Calculations on a (010)-oriented film of Mo-Pt compound MoPt5 (thickness ≈ 12 Å, Ni substituted for the outermost Pt) with DFT (PBEsol) yield a density of states within about 0.2 eV of the Fermi energy of 1.193 states/eV per atom. With SG4, we obtain for the (11-20) trigonal nickel bismuth telluride NiBiTe surface [P3m1] (8.0 Å thick film) (remark: doubtful) a density of states within about 0.2 eV of the Fermi energy of 0.428 states/eV per atom. Calculations on orthorhombic Co-Ni compound CoNi5 [Cmmm] with hybrid DFT (HSE06) yield a density of states within about 0.2 eV of the Fermi energy of 0.352 states/eV per atom, a spin polarization ratio near the Fermi energy of -45.24 % and a largest on-site spin moment of 2.161 Bohr magnetons. Calculations on the (11-20) surface of Co3Ni2Ag [P-6m2] (7.6 Å film) with BEEF-vdW yield a density of states within about 0.2 eV of the Fermi energy of 1.167 states/eV per atom, a spin polarization ratio near the Fermi energy of -74.75 % and a largest on-site spin moment of 1.888 Bohr magnetons. With DFT (r2SCAN), we obtain for the (110) cubic Mg-Au-In compound MgAuIn surface [F-43m] (6.8 Å thick film) a density of states within about 0.2 eV of the Fermi energy of 0.540 states/eV per atom. Calculations on the (001) orthorhombic Ca-Sn-Bi compound CaSn2Bi2 surface [Cmcm] (4.6 Å thick film) with DFT (r2SCAN) yield a density of states within about 0.2 eV of the Fermi energy of 0.384 states/eV per atom. With hybrid DFT (HSE06), we obtain for GaAl2N2P [P3m1] a density of states within about 0.2 eV of the Fermi energy of 0.043 states/eV per atom. Calculations on the (110) cubic V-Ir compound V3Ir surface [Fm-3m] (6.3 Å thick film) with DFT (PBEsol) yield a density of states within about 0.2 eV of the Fermi energy of 1.223 states/eV per atom. Calculations on a (0001)-oriented film of scandium iridium silicide Sc4Ir2Si (film thickness ~15 Å, plane indexed on the ordered lattice, Ti replacing the outermost Sc atoms) with MS-B86bl yield a density of states within about 0.2 eV of the Fermi energy of 0.448 states/eV per atom, a spin polarization ratio near the Fermi energy of -18.77 % and a largest on-site spin moment of 0.672 Bohr magnetons. Calculations on the (101) surface of Zr4CoPd [P4/mcc] (6.2 Å film) with DFT (LDA) yield a density of states within about 0.2 eV of the Fermi energy of 1.158 states/eV per atom. With DFT (PBEsol), we obtain for a (110)-oriented film of Sc-Au-Ag compound Sc2Au3Ag (thickness ≈ 12 Å, Li substituted for the outermost Ag) a density of states within about 0.2 eV of the Fermi energy of 0.579 states/eV per atom. Calculations on the (11-20) corundum-type vanadium sesquioxide surface [R-3c] (7.2 Å thick film) with DFT (PBEsol) yield a density of states within about 0.2 eV of the Fermi energy of 0.529 states/eV per atom, a spin polarization ratio near the Fermi energy of 12.27 % and a largest on-site spin moment of 0.759 Bohr magnetons. With DFT (PBEsol), we obtain for the (100) tetragonal dysprosium nickel silicide DyNi2Si2 surface [I4/mmm] (5.9 Å thick film) a density of states within about 0.2 eV of the Fermi energy of 1.807 states/eV per atom, a spin polarization ratio near the Fermi energy of -66.97 % and a largest on-site spin moment of 4.747 Bohr magnetons. Calculations on the (001) monoclinic lanthanum cobalt carbide LaCoC surface [P21/c] (11.1 Å thick film) with DFT (r2SCAN) yield a density of states within about 0.2 eV of the Fermi energy of 0.647 states/eV per atom. Calculations on the (001) surface of Pt2Pd2Sn [C2/m] (13.3 Å film) with hybrid DFT (HSE06) yield a density of states within about 0.2 eV of the Fermi energy of 0.458 states/eV per atom. With DFT (LDA), we obtain for cubic magnesium palladium antimonide MgPd2Sb [Fm-3m] a density of states within about 0.2 eV of the Fermi energy of 0.332 states/eV per atom and a mean magnitude of the group velocity on the Fermi surface of 7.646 10⁵ m/s. Calculations on the (100) surface of LaPdCuSn2 [P4/nmm] (9.0 Å film) with r2SCAN+rVV10 yield a density of states within about 0.2 eV of the Fermi energy of 0.601 states/eV per atom. With r2SCAN+SOC, we obtain for hexagonal Pd-In compound Pd3In [P63/mmc] a density of states within about 0.2 eV of the Fermi energy of 0.653 states/eV per atom. Calculations on a (110)-oriented film of Ti-Ru compound TiRu (thickness ≈ 9 Å) with WC yield a density of states within about 0.2 eV of the Fermi energy of 0.702 states/eV per atom. With DFT (PBEsol), we obtain for Sn2HgBi2 [P4/mbm] a density of states within about 0.2 eV of the Fermi energy of 0.481 states/eV per atom. With hybrid DFT (HSE06), we obtain for the (100) orthorhombic Sc-Bi compound Sc5Bi surface [Cmmm] (4.5 Å thick film) a density of states within about 0.2 eV of the Fermi energy of 1.252 states/eV per atom. Calculations on a (001)-oriented film of Ta-Sn compound TaSn (thickness ≈ 11 Å) with rev-vdW-DF2 yield a density of states within about 0.2 eV of the Fermi energy of 0.484 states/eV per atom. With DFT (r2SCAN), we obtain for the (110) tetragonal iron tungsten silicide Fe5WSi4 surface [P4/mmm] (7.7 Å thick film) a density of states within about 0.2 eV of the Fermi energy of 0.601 states/eV per atom. With DFT (LDA), we obtain for BiTeSe4 [P2/m] a density of states within about 0.2 eV of the Fermi energy of 0.436 states/eV per atom.